First-principles data

crystal  symmetry  case  functional  density of states within about 0.4 eV of the Fermi level [states/eV per atom]
Ca$_2$Rh$_4$Sn$_3$Sb  C222  point defect Bi$_{\mathrm{Sn}}$ (4-fold site), 1/9 substitution  PBEsol  0.527